Simulation summary

Crystal; System; Method; Remark; Result
a-InGaO (In:Ga = 1:5); "O atom (bonded to 1 In and 2 Ga; 2.31 Å from the defect) at an O vacancy holding two H (charge 0; as two H on metals; the missing O was bonded to 1 In and 2 Ga; nearest metals Ga at 1.6 Å, Ga at 2.1 Å, In at 2.4 Å, Ga at 3.2 Å and Ga at 3.6 Å)"; DFT (r2SCAN); "such values missed their lab check; a learned potential made the glass"; "quadrupole coupling C_Q of ¹⁷O 4.90 MHz; field-gradient asymmetry η 0.45"
amorphous In-Zn oxide (In:Zn = 1:2); "O atom (bonded to 2 In and 2 Zn; 3.79 Å from the defect) at interstitial H (charge +1; as a hydroxyl; nearest metals Zn at 2.2 Å, Zn at 2.5 Å, In at 2.6 Å, In at 2.6 Å and In at 2.8 Å)"; DFT (r2SCAN); "such values missed their lab check; a learned potential made the glass"; "quadrupole coupling C_Q of ¹⁷O 3.14 MHz; field-gradient asymmetry η 0.69"
amorphous In-Ga-Zn oxide (In:Ga:Zn = 2:1:2); O atom (bonded to 1 In, 1 Ga and 1 Zn at 1.82 to 2.12 Å), defect-free, quenched sample 7; LAK on r2SCAN geometries; "such values missed their lab check; a learned potential made the glass"; quadrupole coupling C_Q of ¹⁷O 4.88 MHz
amorphous mixed oxide of indium, gallium and zinc in the atomic proportions 2:1:3; "O atom (bonded to 3 In; to 3 In and 1 Zn without the defect; 2.60 Å from the defect) at an O vacancy (charge +2; the missing O was bonded to 3 In and 1 Ga; nearest metals In at 2.2 Å, In at 2.3 Å, In at 2.5 Å, Ga at 2.6 Å and Ga at 3.1 Å)"; HSE06 on r2SCAN geometries; "such values missed their lab check; a learned potential made the glass"; quadrupole coupling C_Q of ¹⁷O 4.98 MHz
InGaZnO4 in the amorphous phase; "O atom (bonded to 1 In, 2 Ga and 1 Zn; 2.48 Å from the defect) at an O vacancy holding one H (charge -1; as H on metal; the missing O was bonded to 1 In, 1 Ga and 1 Zn; nearest metals Ga at 1.7 Å, Zn at 1.7 Å, In at 2.4 Å, Ga at 2.6 Å and In at 2.9 Å)"; HSE06 on r2SCAN geometries; "such values missed their lab check; a learned potential made the glass; it may ionize in a larger cell; metals trap two of the electrons, and in HSE06 such forms are almost never as stable as charge +1"; quadrupole coupling C_Q of ¹⁷O -2.26 MHz
amorphous In-Ga oxide (In:Ga = 3:1); "O atom (bonded to 2 In and 1 Ga; 3.14 Å from the defect) at an O vacancy (charge +2; the missing O was bonded to 3 In; nearest metals In at 2.4 Å, In at 2.6 Å, In at 2.8 Å, In at 2.8 Å and Ga at 2.9 Å)"; LAK on r2SCAN geometries; "such values missed their lab check; a learned potential made the glass"; quadrupole coupling C_Q of ¹⁷O 5.86 MHz
a-InZnO (In:Zn = 2:1); O atom (bonded to 2 In and 1 Zn at 1.93 to 2.14 Å), sample 4, generated by quenching, no defect introduced; LAK on r2SCAN geometries; "such values missed their lab check; a learned potential made the glass"; quadrupole coupling C_Q of ¹⁷O 5.28 MHz
a-InGaO (In:Ga = 2:1); "O atom (bonded to 2 In and 2 Ga; 3.05 Å from the defect) at interstitial H (charge -1; as H on metal; nearest metals Ga at 1.8 Å, In at 1.9 Å, Ga at 2.5 Å, Ga at 2.9 Å and Ga at 3.1 Å)"; DFT (r2SCAN); "such values missed their lab check; a learned potential made the glass; usually not the lowest form at this charge"; "quadrupole coupling C_Q of ¹⁷O 2.62 MHz; field-gradient asymmetry η 0.45"
In2O3 in the amorphous phase; "O atom (bonded to 3 In; to 4 In without the defect; 3.68 Å from the defect) at interstitial H (charge -1; as H on metal; nearest metals In at 1.8 Å, In at 2.0 Å, In at 3.1 Å, In at 3.2 Å and In at 3.2 Å)"; DFT (r2SCAN); "such values missed their lab check; a learned potential made the glass; usually not the lowest form at this charge"; "quadrupole coupling C_Q of ¹⁷O 3.40 MHz; field-gradient asymmetry η 0.23"
amorphous mixed oxide of indium, gallium and zinc in the atomic proportions 5:1:6; "O atom (bonded to 3 In and 1 Zn; 3.11 Å from the defect) at an O vacancy (charge +2; the missing O was bonded to 2 In and 2 Zn; nearest metals Zn at 2.1 Å, In at 2.2 Å, In at 2.3 Å, Zn at 2.4 Å and Zn at 3.2 Å)"; LAK on r2SCAN geometries; "such values missed their lab check; a learned potential made the glass"; quadrupole coupling C_Q of ¹⁷O 1.81 MHz
amorphous mixed oxide of indium, gallium and zinc in the atomic proportions 10:1:1; O atom (bonded to 4 In and 1 Zn at 2.19 to 2.46 Å), sample 7, generated by quenching, no defect introduced; r2SCAN with semicore states; "such values missed their lab check; a learned potential made the glass"; quadrupole coupling C_Q of ¹⁷O 0.72 MHz
Ga2O3 in the amorphous phase; "O atom (bonded to 3 Ga; 3.08 Å from the defect) at an O vacancy (charge +2; the missing O was bonded to 3 Ga; nearest metals Ga at 1.9 Å, Ga at 1.9 Å, Ga at 2.0 Å, Ga at 3.1 Å and Ga at 3.2 Å)"; DFT (r2SCAN); "such values missed their lab check; a learned potential made the glass"; "quadrupole coupling C_Q of ¹⁷O 4.56 MHz; field-gradient asymmetry η 0.53"
amorphous mixed oxide of indium, gallium and zinc in the atomic proportions 2:3:1; "O atom (bonded to 2 Ga and 1 Zn; 3.00 Å from the defect) at interstitial H (charge -1; as H on metal; nearest metals Zn at 1.7 Å, Ga at 2.0 Å, In at 2.2 Å, In at 2.3 Å and Zn at 2.9 Å)"; LAK on r2SCAN geometries; "such values missed their lab check; a learned potential made the glass; usually not the lowest form at this charge"; quadrupole coupling C_Q of ¹⁷O 4.57 MHz
a-GaZnO (Ga:Zn = 2:1); O atom (bonded to 3 Ga at 1.85 to 1.92 Å), sample 7, generated by quenching, no defect introduced; r2SCAN with semicore states; "such values missed their lab check; a learned potential made the glass"; quadrupole coupling C_Q of ¹⁷O 6.62 MHz
amorphous mixed oxide of indium, gallium and zinc in the atomic proportions 3:2:1; "O atom (bonded to 1 In and 2 Ga; to 2 In and 2 Ga without the defect; 3.05 Å from the defect) at interstitial H (charge +1; as a hydroxyl; nearest metals Ga at 2.4 Å, Zn at 2.5 Å, Ga at 2.8 Å, Zn at 2.9 Å and Ga at 3.1 Å)"; LAK on r2SCAN geometries; "such values missed their lab check; a learned potential made the glass"; quadrupole coupling C_Q of ¹⁷O 5.20 MHz
amorphous mixed oxide of indium, gallium and zinc in the atomic proportions 3:1:1; O atom (bonded to 2 In, 1 Ga and 2 Zn at 2.08 to 2.33 Å), sample 8, generated by quenching, no defect introduced; r2SCAN with semicore states; "such values missed their lab check; a learned potential made the glass"; quadrupole coupling C_Q of ¹⁷O 2.15 MHz
a-InZnO (In:Zn = 5:1); "O atom (bonded to 3 In and 1 Zn; 2.79 Å from the defect) at interstitial H (charge +1; as a hydroxyl; nearest metals In at 2.6 Å, In at 2.7 Å, In at 2.8 Å, In at 2.9 Å and In at 3.1 Å)"; HSE06 on r2SCAN geometries; "such values missed their lab check; a learned potential made the glass"; quadrupole coupling C_Q of ¹⁷O -2.22 MHz
amorphous mixed oxide of indium, gallium and zinc in the atomic proportions 1:3:6; O atom (bonded to 4 Zn at 1.93 to 2.00 Å), sample 6, generated by quenching, no defect introduced; LAK on r2SCAN geometries; "such values missed their lab check; a learned potential made the glass"; quadrupole coupling C_Q of ¹⁷O -2.67 MHz
amorphous In-Ga oxide (In:Ga = 1:1); "O atom (bonded to 3 In and 1 Ga; 2.89 Å from the defect) at interstitial H (charge -1; as a hydroxyl; nearest metals Ga at 2.6 Å, In at 2.7 Å, In at 2.9 Å, In at 2.9 Å and Ga at 2.9 Å)"; HSE06 on r2SCAN geometries; "such values missed their lab check; a learned potential made the glass; metals trap two of the electrons, and in HSE06 such forms are almost never as stable as charge +1"; quadrupole coupling C_Q of ¹⁷O 3.37 MHz
amorphous mixed oxide of indium, gallium and zinc in the atomic proportions 1:2:1; "O atom (bonded to 1 In and 2 Ga; to 2 Ga and 1 Zn without the defect; 3.03 Å from the defect) at interstitial H (charge +1; as a hydroxyl; nearest metals Ga at 2.5 Å, Zn at 2.5 Å, Zn at 2.6 Å, In at 2.8 Å and Ga at 3.0 Å)"; LAK on r2SCAN geometries; "such values missed their lab check; a learned potential made the glass"; quadrupole coupling C_Q of ¹⁷O 5.63 MHz
a-GaZnO (Ga:Zn = 5:1); O atom (bonded to 1 Ga and 2 Zn at 1.78 to 1.97 Å), sample 6, generated by quenching, no defect introduced; r2SCAN with semicore states; "such values missed their lab check; a learned potential made the glass"; quadrupole coupling C_Q of ¹⁷O 5.02 MHz
amorphous In-Ga-Zn oxide (In:Ga:Zn = 1:1:2); "O atom (bonded to 1 Ga and 2 Zn; 2.81 Å from the defect) at interstitial H (charge -1; as H on metal; nearest metals Zn at 1.6 Å, Ga at 1.8 Å, Zn at 2.9 Å, Ga at 3.0 Å and Ga at 3.3 Å)"; LAK on r2SCAN geometries; "such values missed their lab check; a learned potential made the glass; usually not the lowest form at this charge; includes a lasting rearrangement of the glass"; quadrupole coupling C_Q of ¹⁷O 3.91 MHz
amorphous In-Zn oxide (In:Zn = 1:3); "O atom (bonded to 1 In and 3 Zn; 3.79 Å from the defect) at an O vacancy holding one H (charge -1; as H on metal; the missing O was bonded to 2 In and 2 Zn; nearest metals Zn at 2.1 Å, In at 2.2 Å, In at 2.3 Å, Zn at 2.8 Å and Zn at 3.0 Å)"; LAK on r2SCAN geometries; "such values missed their lab check; a learned potential made the glass; it may ionize in a larger cell; metals trap two of the electrons, and in HSE06 such forms are almost never as stable as charge +1; the sign means little, as η is near 1"; quadrupole coupling C_Q of ¹⁷O -3.42 MHz
a-GaZnO (Ga:Zn = 1:5); "O atom (bonded to 1 Ga and 3 Zn; 2.86 Å from the defect) at interstitial H (charge -1; as H on metal; nearest metals Zn at 1.6 Å, Zn at 1.8 Å, Zn at 3.1 Å, Zn at 3.2 Å and Ga at 3.3 Å)"; LAK on r2SCAN geometries; "such values missed their lab check; a learned potential made the glass; usually not the lowest form at this charge"; quadrupole coupling C_Q of ¹⁷O 2.28 MHz
amorphous mixed oxide of indium, gallium and zinc in the atomic proportions 1:4:1; O atom (bonded to 1 In and 2 Ga at 1.83 to 2.24 Å), sample 5, generated by quenching, no defect introduced; LAK on r2SCAN geometries; "such values missed their lab check; a learned potential made the glass"; quadrupole coupling C_Q of ¹⁷O 5.26 MHz
amorphous mixed oxide of indium, gallium and zinc in the atomic proportions 3:1:2; "O atom (neighbours Ga at 1.85 Å (which has 4 O), Zn at 1.95 Å (5 O), Zn at 2.08 Å (5 O), Zn at 2.43 Å (4 O); 2.82 Å from the defect) at an O vacancy holding two H (charge 0; as two H on metals; the missing O was bonded to 2 In, 1 Ga and 1 Zn; nearest metals In at 2.0 Å, In at 2.2 Å, Ga at 2.3 Å, Zn at 2.8 Å and Ga at 3.3 Å)"; DFT (r2SCAN); "such values missed their lab check; a learned potential made the glass; includes a lasting rearrangement of the glass; the sign means little, as η is near 1"; "quadrupole coupling C_Q of ¹⁷O -3.36 MHz; field-gradient asymmetry η 0.94"
a-GaZnO (Ga:Zn = 1:2); O atom (bonded to 1 Ga and 3 Zn at 1.84 to 2.08 Å), sample 3, generated by quenching, no defect introduced; r2SCAN with semicore states; "such values missed their lab check; a learned potential made the glass"; quadrupole coupling C_Q of ¹⁷O -3.37 MHz
amorphous mixed oxide of indium, gallium and zinc in the atomic proportions 1:3:2; "O atom (bonded to 1 Ga and 2 Zn; 3.62 Å from the defect) at interstitial H (charge -1; as a hydroxyl; nearest metals Ga at 2.4 Å, Zn at 2.5 Å, In at 2.6 Å, Zn at 2.8 Å and Zn at 2.8 Å)"; HSE06 on r2SCAN geometries; "such values missed their lab check; a learned potential made the glass; metals trap two of the electrons, and in HSE06 such forms are almost never as stable as charge +1"; quadrupole coupling C_Q of ¹⁷O -3.31 MHz
amorphous mixed oxide of indium, gallium and zinc in the atomic proportions 4:1:1; O atom (bonded to 2 In, 1 Ga and 1 Zn at 1.96 to 2.41 Å), sample 5, generated by quenching, no defect introduced; LAK on r2SCAN geometries; "such values missed their lab check; a learned potential made the glass"; quadrupole coupling C_Q of ¹⁷O 2.75 MHz
amorphous mixed oxide of indium, gallium and zinc in the atomic proportions 1:1:4; "O atom (bonded to 3 Zn; 3.32 Å from the defect) at interstitial H (charge +1; as a hydroxyl; nearest metals Zn at 2.3 Å, Ga at 2.6 Å, Ga at 2.7 Å, In at 2.9 Å and Zn at 2.9 Å)"; LAK on r2SCAN geometries; "such values missed their lab check; a learned potential made the glass"; quadrupole coupling C_Q of ¹⁷O 3.17 MHz
a-InZnO (In:Zn = 1:5); "O atom (bonded to 2 In and 2 Zn; 2.62 Å from the defect) at interstitial H (charge +1; as a hydroxyl; nearest metals Zn at 2.4 Å, Zn at 2.5 Å, Zn at 2.5 Å, Zn at 2.6 Å and In at 2.7 Å)"; DFT (r2SCAN); "such values missed their lab check; a learned potential made the glass"; "quadrupole coupling C_Q of ¹⁷O 2.98 MHz; field-gradient asymmetry η 0.29"
a-InGaO (In:Ga = 1:2); "O atom (bonded to 1 In and 2 Ga; 2.92 Å from the defect) at interstitial H (charge -1; as a hydroxyl; nearest metals Ga at 2.4 Å, Ga at 2.6 Å, In at 2.6 Å, Ga at 2.7 Å and In at 3.0 Å)"; LAK on r2SCAN geometries; "such values missed their lab check; a learned potential made the glass; metals trap two of the electrons, and in HSE06 such forms are almost never as stable as charge +1"; quadrupole coupling C_Q of ¹⁷O 4.47 MHz